When orthorhombic RuNbB (space group Pmma) (r2SCAN-relaxed structure, b < c < a) is calculated with DFT-HSE06, the average Fermi velocity is 4.11 ×10⁵ m/s.
When anatase-type TiO$_{2}$ with 3 Sc on the Ti sublattice and 1 Sc in interstitial positions per 16 formula units (most stable arrangement identified, P1 cell fully relaxed at 0 GPa) is calculated with r²SCAN+rVV10 (remark: not checked against measurements), the O contribution to the valence band maximum is 0.97, the Ti character of the CBM is 0.89 and the O character of the CBM is 0.07.